{"compound": "FeAs2O", "space_group": "Pmc21", "method": "HSE06+D3(BJ)", "calculated electronic band gap [eV]": 1.53}
{"compound": "InGaTe₃", "space_group": "Cmc2₁", "system": "uniaxially strained by +4.5% along [100], zero transverse strain", "method": "HSE06+D3(BJ)", "calculated electronic band gap [eV]": 0.83}
{"compound": "Sc₂SiTe", "space_group": "R3m", "system": "constrained to the Sc₂GeTe lattice", "method": "HISS", "calculated electronic band gap [eV]": 0.00}
{"compound": "FePt2Ni", "space_group": "P4/mmm", "system": "-2.25% uniaxial strain along [001]", "method": "HSE06", "calculated electronic band gap [eV]": 0.00}